Calculated properties

Compound, Space group, System, Theory, Remark, Result
Si, -, "point defect Ta_Si, total spin moment of 1 μB in the 0 charge state and 2 μB in the -1 charge state", r2SCAN + one-dimensional multiphonon theory with HSE06 coupling, "other routes probably dominate; such values missed their lab check badly, and real capture can be far faster", direct MPE electron capture cross section at 300 K (initial charge 0) 3.7e-19 cm²
beta-Si₃N₄, P6₃/m, "point defect Au_Si, total spin moment of 1 μB in the 0 charge state and 0 μB in the -1 charge state", HISS + one-dimensional multiphonon theory with HSE06 coupling, "the spin is unsure; from an extrapolated curve; near or past the s-wave limit, so it only shows fast capture; depends on where the coupling is taken; such values missed their lab check badly, and real capture can be far faster", "direct multiphonon hole capture cross-section at 300 K, charge state -1 5.3e-16 cm²"
monoclinic HfO₂, P2₁/c, "point defect Cᵢ, net spin moment: 1 μB for charge +3, 0 μB for charge +2, metastable defect configuration for charge +2", DD-r2SCAN + one-dimensional multiphonon theory with HSE06 coupling, "one charge is never the lowest (negative U); the host also self-traps holes; the repulsion is overstated; depends on where the coupling is taken; such values missed their lab check badly, and real capture can be far faster", "direct multiphonon hole capture cross-section at 300 K, charge state +2 3.7e-21 cm²"
monoclinic ZrO₂, P2₁/c, "point defect Re_Zr, total spin moment of 1 μB in the -2 charge state and 0 μB in the -3 charge state", r2SCAN + one-dimensional multiphonon theory with HSE06 coupling, "one charge is never the lowest (negative U); the spin is unsure; a lower electronic state was found; one vibration describes it poorly; such values missed their lab check badly, and real capture can be far faster", direct MPE electron capture cross section at 300 K (initial charge -2) 8.2e-22 cm²
4H-SiC, P63mc, "interstitial N, net spin 1 μB at charge 0 and 0 μB at charge -1, in a metastable form at charge -1", HISS + one-dimensional multiphonon theory with HSE06 coupling, "such values missed their lab check badly, and real capture can be far faster", direct MPE electron capture cross section at 300 K (initial charge 0) 1.3e-14 cm²
α-quartz SiO₂, P3₂21, "point defect Cᵢ, total spin moment of 0 μB in the 0 charge state and 1 μB in the -1 charge state", HSE06 + one-dimensional multiphonon theory, "one vibration describes it poorly; such values missed their lab check badly, and real capture can be far faster", "direct MPE electron capture cross section at 300 K (initial charge 0) 1.1e-18 cm²; direct MPE electron capture cross section at 150 K (initial charge 0) 1.3e-18 cm²; direct MPE electron capture cross section at 450 K (initial charge 0) 1.1e-18 cm²; electron capture coefficient Cn at 300 K by direct multiphonon capture, initial charge state 0 1.8e-11 cm³/s; thermal activation energy of σn near 300 K, electron capture at q = 0 0.00 eV"
AlN, -, "point defect N_Al, net spin moment: 0 μB for charge 0, 1 μB for charge -1, metastable defect configuration for charge -1", HISS + one-dimensional multiphonon theory with HSE06 coupling, "a lower electronic state was found; one vibration describes it poorly; such values missed their lab check badly, and real capture can be far faster", direct MPE electron capture cross section at 300 K (initial charge 0) 2e-14 cm²
alpha-Al2O3, R-3c, "P on Al's site, net spin 1 μB at charge +1 and 0 μB at charge 0", HSE06 + one-dimensional multiphonon theory, "one charge is never the lowest (negative U); other routes probably dominate; such values missed their lab check badly, and real capture can be far faster", "direct MPE electron capture cross section at 300 K (initial charge +1) 4.2e-17 cm²; direct MPE electron capture cross section at 150 K (initial charge +1) 4.5e-17 cm²; direct MPE electron capture cross section at 450 K (initial charge +1) 7.6e-17 cm²; electron capture coefficient Cn at 300 K by direct multiphonon capture, initial charge state +1 7.9e-10 cm³/s; thermal activation energy of σn near 300 K, electron capture at q = +1 0.02 eV"
GaN, -, "point defect Ru_Ga, total spin moment of 1 μB in the +2 charge state and 0 μB in the +1 charge state", HSE06 + one-dimensional multiphonon theory, "other routes probably dominate; such values missed their lab check badly, and real capture can be far faster", "direct multiphonon hole capture cross-section at 300 K, charge state +1 7.8e-20 cm²; direct multiphonon hole capture cross-section at 150 K, charge state +1 1.8e-20 cm²; direct multiphonon hole capture cross-section at 450 K, charge state +1 1.4e-19 cm²; hole capture coefficient Cp at 300 K by direct multiphonon capture, initial charge state +1 7.9e-13 cm³/s; thermal activation energy of σp near 300 K, hole capture by the defect in charge state +1 0.04 eV"
Ge, -, "C_Ge-Hᵢ pair, net spin moment: 1 μB for charge 0, 0 μB for charge -1, metastable defect configuration for charge 0", HISS + one-dimensional multiphonon theory with HSE06 coupling, "it has rearranged away from the named sites; from an extrapolated curve; near or past the s-wave limit, so it only shows fast capture; such values missed their lab check badly, and real capture can be far faster", "direct multiphonon hole capture cross-section at 300 K, charge state -1 5.8e-13 cm²"
InGaZnO4, P2/m, "Cr on Ga's site, with its cations ordered, net spin 2 μB at charge +1 and 3 μB at charge 0", r2SCAN + one-dimensional multiphonon theory with HSE06 coupling, "from an extrapolated curve; such values missed their lab check badly, and real capture can be far faster", "direct multiphonon hole capture cross-section at 300 K, charge state 0 1.4e-15 cm²"
zinc-blende GaAs, F-43m, "vacancy of As, net spin 0 μB at charge +3 and 1 μB at charge +2", HISS + one-dimensional multiphonon theory with HSE06 coupling, "one charge is never the lowest (negative U); depends on where the coupling is taken; such values missed their lab check badly, and real capture can be far faster", "direct multiphonon hole capture cross-section at 300 K, charge state +2 3.8e-18 cm²"
zincblende Si₀.₅Ge₀.₅, F4̄3m, "point defect Geᵢ, ordered-alloy cell, spin magnetization 1 μB with defect charge +1 and 0 μB with defect charge 0, defect charge +1 taken in a metastable atomic arrangement", HSE06 + one-dimensional multiphonon theory, "one charge is never the lowest (negative U); the same atoms are lower as another defect; one vibration describes it poorly; from an extrapolated curve; other routes probably dominate; such values missed their lab check badly, and real capture can be far faster", "direct MPE electron capture cross section at 300 K (initial charge +1) 3.7e-19 cm²; direct MPE electron capture cross section at 150 K (initial charge +1) 2.4e-22 cm²; direct MPE electron capture cross section at 450 K (initial charge +1) 1.2e-17 cm²; electron capture coefficient Cn at 300 K by direct multiphonon capture, initial charge state +1 7.6e-12 cm³/s; thermal activation energy of σn near 300 K, electron capture at q = +1 0.25 eV"
GaP, -, "point defect O_P, total spin moment of 0 μB in the +1 charge state and 1 μB in the 0 charge state", HSE06 + one-dimensional multiphonon theory, "this level is far from its measurements; other routes probably dominate; such values missed their lab check badly, and real capture can be far faster", "direct multiphonon hole capture cross-section at 300 K, charge state 0 1.9e-23 cm²; direct multiphonon hole capture cross-section at 450 K, charge state 0 2.1e-21 cm²; hole capture coefficient Cp at 300 K by direct multiphonon capture, initial charge state 0 2.8e-16 cm³/s; thermal activation energy of σp near 300 K, hole capture by the defect in charge state 0 0.31 eV"
CuAu-I ordered In₀.₅Ga₀.₅As, -, "point defect Pt_Ga, total spin moment of 1 μB in the 0 charge state and 0 μB in the -1 charge state", HISS + one-dimensional multiphonon theory with HSE06 coupling, "from an extrapolated curve; other routes probably dominate; such values missed their lab check badly, and real capture can be far faster", "direct multiphonon hole capture cross-section at 300 K, charge state -1 4e-16 cm²"
ordered Hf₀.₅Zr₀.₅O₂, Pc, "point defect Co_Hf, total spin moment of 4 μB in the -1 charge state and 3 μB in the -2 charge state", HISS + one-dimensional multiphonon theory with HSE06 coupling, "the host also self-traps holes; from an extrapolated curve; other routes probably dominate; depends on where the coupling is taken; such values missed their lab check badly, and real capture can be far faster", "direct multiphonon hole capture cross-section at 300 K, charge state -2 5.3e-16 cm²"
β-Ga2O3, C2/m, "As on O's site, on the O site with 3 Ga neighbours at a mean 1.87 Å, net spin 1 μB at charge +2 and 0 μB at charge +1, in a metastable form at charge +2", HSE06 + one-dimensional multiphonon theory, "one charge is never the lowest (negative U); the carrier changes its orbital on the way; the host also self-traps holes; from an extrapolated curve; the repulsion is overstated; such values missed their lab check badly, and real capture can be far faster", "direct multiphonon hole capture cross-section at 300 K, charge state +1 1.1e-19 cm²; direct multiphonon hole capture cross-section at 150 K, charge state +1 3.8e-21 cm²; direct multiphonon hole capture cross-section at 450 K, charge state +1 5.3e-19 cm²; hole capture coefficient Cp at 300 K by direct multiphonon capture, initial charge state +1 6.9e-13 cm³/s; thermal activation energy of σp near 300 K, hole capture by the defect in charge state +1 0.11 eV"